Computed values

tetragonal RbAuO (I4/mmm, No. 139), (110) slab, slab thickness = 7.0 Å | DFT-LDA | ionization energy: 3.40 eV
KSbO3 (R-3), (10-11) surface, 18.2 Å film | r2SCAN meta-GGA | ionization energy: 5.02 eV